Computed values

Q: What does GW (G0W0 from r2SCAN) give for triclinic CdGa2S2Se2 (P1)?
A: The computed E_g^dir is 3.052 eV.

Q: What does rVV10 give for rhombohedral CaHMgP (R-3m)?
A: The computed E_g^dir is 2.313 eV.

Task: estimate the HSE result for rhombohedral Al3As3Ga4Sb4 (R3m).
Answer: computed E_g^dir 0.232 eV

Task: estimate the GW (G0W0 from PBEsol) result for triclinic C15H10O2 (P-1) (at p = 3 GPa).
Answer: computed E_g^dir 3.084 eV

Q: What does HSE give for langasite-type Al3Ca3NbO14Si2?
A: The computed E_g^dir is 5.684 eV and the hole eff. mass (directional harmonic avg.) is 2.825 m0.

Task: estimate the GW (G0W0 from PBE) result for monoclinic Al2As3Ga4P3 (Pm).
Answer: computed E_g^dir 1.816 eV

Q: What does HSE12 give for trigonal Al4In2P3Sb3 (P3m1)?
A: The computed E_g^dir is 0.496 eV.

Task: estimate the HSE12 result for cubic ordered RbMg0.5Hg0.5F3 (Fm-3m).
Answer: computed E_g^dir 5.688 eV

Q: What does HSE give for orthorhombic ordered In0.25Al0.75P (Amm2) (in the GaAl3P4 lattice)?
A: The computed E_g^dir is 2.069 eV and the hole eff. mass (directional harmonic avg.) is 0.332 m0.

Task: estimate the LDA result for MgZn3S3Te (P3m1) (+6.75% shear strain between [0001] and [1-100]).
Answer: computed E_g^dir 0.395 eV

Task: estimate the r2SCAN+D3(BJ) result for PbFCl-type BiBrO (biaxially strained by -3% in the (001) plane).
Answer: computed E_g^dir 3.243 eV
Experimentally, unstrained BiBrO (P4/nmm) has a smallest direct gap of 3.0 eV (293 K, optical absorption).

Q: What does HSE give for trigonal CsF6GaHg (P312) (+4.5% shear, axes [11-20] and [1-100])?
A: The computed E_g^dir is 5.163 eV, the strain energy is 1.271 meV/atom and the shear component of the stress tensor is 0.428 GPa.